DFT results

When fcc Cu Σ7 (111) twist boundary with Ni (solute coverage 0.86 atoms/nm²) is calculated with r²SCAN (remark: this method missed its lab check; the solute's site lies off the boundary plane), the segregation energy from its most stable site in bulk Cu (negative if bound) (most stable site) is 0.02 eV.